a mean-field microkinetic model on RPBE//rev-vdW-DF2 (worse than guessing on published processes) predicts that thermal ALD of NiAl on Al/Ni-terminated NiAl(110) from Ni(CH2CHCH2)Cp, then Al(N(CH3)2)3, then H2 (doses: 10 Pa for 2 s then 100 Pa for 10 s then 100 Pa for 10 s, with 5 s purges) (remark: this model missed its lab check; the model has no sink for the precursor's carbon, so any that stays limits growth; no growth of NiAl, with solid C favoured; that may be false, as this functional puts deposition too far uphill) has a net growth per cycle (GPC) of Al at 200 °C of 0.00 atoms/nm² and a net growth per cycle (GPC) of Ni at 200 °C of 0.00 atoms/nm².
a mean-field microkinetic model on rev-vdW-DF2 (worse than guessing on published processes) gives Ni₂Al₃ thermal ALD (Ni(CH₂CHCH₂)₂/purge/AlH₃(N(CH₃)₃)/purge) on Al-terminated Ni₂Al₃(10-11) (doses: 10 Pa for 2 s then 100 Pa for 10 s, with 5 s purges) (remark: this model missed its lab check; growth from the precursor alone may be false; the precursor already loosens a ligand as it lands; the model has no sink for the precursor's carbon, so any that stays limits growth; by-products leave only because the model's crowding weakens their binding; the cycles deposit an excess of the co-reactant's metal, off the film's composition; the amount may depend on the film's assumed reach; the co-reactant alone keeps depositing its own metal) a net growth per cycle (GPC) of Al at 300 °C of 1.2e+07 atoms/nm² and a net growth per cycle (GPC) of Ni at 300 °C of 4.2 atoms/nm².
a mean-field microkinetic model on RPBE//rev-vdW-DF2 (worse than guessing on published processes) predicts that thermal ALD of CuAl on Al/Cu-terminated η2-CuAl(001) (axes b < c < a) from [CuCl]3, then AlI3, then H2 (doses: 10 Pa for 2 s then 100 Pa for 10 s then 100 Pa for 10 s, with 5 s purges) (remark: this model missed its lab check; growth may be false or begin too cold, as the functionals may put it too far downhill; growth from the precursor alone may be false; saturation is unsure, as dense layers rebuild the surface; etching; the cycles swing, perhaps falsely, and their mean is taken; etching may be this functional's error) has a net growth per cycle (GPC) of Al at 400 °C of -2.3 atoms/nm² and a net growth per cycle (GPC) of Cu at 400 °C of -2.3 atoms/nm².
a mean-field microkinetic model on rev-vdW-DF2 (worse than guessing on published processes) predicts that RuAl thermal ALD with alternating RuCl₄ and Al(CH₃)₃ pulses, RuCl₄ first, on Al-terminated RuAl(100) (doses: 10 Pa for 2 s then 100 Pa for 10 s, with 5 s purges) (remark: this model missed its lab check; growth from the precursor alone may be false; saturation is unsure, as dense layers rebuild the surface; unlimited, CVD-like growth from an endless supply of gas, with solid C favoured; not yet steady) has a net growth per cycle (GPC) of Al at 300 °C of 3.1 atoms/nm² and a net growth per cycle (GPC) of Ru at 300 °C of 2.3 atoms/nm².